Calculated properties

ωB97X-D3(BJ) gives gaseous Mg(OH)(OMe) (name: hydroxo(methoxo)magnesium) a zero-point energy of 1.454 eV, a lowest harmonic wavenumber of 76 cm-1 and a highest harmonic wavenumber of 4082 cm-1.
ωB97X-D3(BJ) gives gaseous Cr(PF3)3⁺ (sextet, cation of: tris(trifluorophosphine)chromium) a zero-point energy of 0.850 eV.
ωB97X-D3(BJ) gives gaseous TeOF (name: fluorooxotellurium) a zero-point energy of 0.110 eV.
ωB97X-D3(BJ) predicts that gaseous AlF(NH2)2 (name: diamidofluoroaluminium) has a zero-point energy of 1.470 eV, a lowest harmonic wavenumber of 190 cm-1 and a highest harmonic wavenumber of 3715 cm-1.
ωB97X-D3(BJ) predicts that gaseous TeMe⁺ (triplet, cation of: methyltellurium) has a zero-point energy of 0.975 eV, a lowest harmonic wavenumber of 561 cm-1 and a highest harmonic wavenumber of 3175 cm-1.
ωB97X-D3(BJ) predicts that gaseous Hf(CF3)(OMe)3⁻ (doublet, anion of: trimethoxo(trifluoromethyl)hafnium) (remark: the ion is at best metastable) has a zero-point energy of 3.673 eV.
ωB97X-D3(BJ) gives gaseous Ta(NEtMe)3⁺ (doublet, cation of: tris(ethylmethylamido)tantalum) a zero-point energy of 9.117 eV.
ωB97X-D3(BJ) gives gaseous ZrCl3(NH2)⁺ (doublet, cation of: amidotrichlorozirconium) a zero-point energy of 0.749 eV, a lowest harmonic wavenumber of 61 cm-1 and a highest harmonic wavenumber of 3520 cm-1.
ωB97X-D3(BJ) gives gaseous Zn(NEtMe)⁻ (singlet, anion of: (ethylmethylamido)zinc) a zero-point energy of 2.919 eV.
ωB97X-D3(BJ) gives gaseous HfCl3(dmp) (name: trichloro(3-dimethylaminopropyl)hafnium) a zero-point energy of 4.714 eV.
ωB97X-D3(BJ) gives gaseous SiMeI2⁺ (singlet, cation of: diiodo(methyl)silicon) a zero-point energy of 1.067 eV, a lowest harmonic wavenumber of 38 cm-1 and a highest harmonic wavenumber of 3179 cm-1.
ωB97X-D3(BJ) gives gaseous TaCl2⁻ (triplet, anion of: tantalum dichloride) (remark: a ground state's spin is unsure) a zero-point energy of 0.049 eV.
ωB97X-D3(BJ) predicts that gaseous Bi(SH)3 (name: tris(sulfanyl)bismuth) has a zero-point energy of 0.757 eV, a lowest harmonic wavenumber of 73 cm-1 and a highest harmonic wavenumber of 2758 cm-1.
ωB97X-D3(BJ) predicts that gaseous Co(NO)⁺ (doublet, cation of: nitrosylcobalt) has a zero-point energy of 0.175 eV.
ωB97X-D3(BJ) predicts that gaseous InMeBr (name: bromo(methyl)indium) has a zero-point energy of 0.970 eV, a lowest harmonic wavenumber of 39 cm-1 and a highest harmonic wavenumber of 3198 cm-1.
ωB97X-D3(BJ) gives gaseous MnI(CO)4⁺ (sextet, cation of: tetracarbonyliodomanganese) (remark: a ground state's spin is unsure) a zero-point energy of 0.768 eV.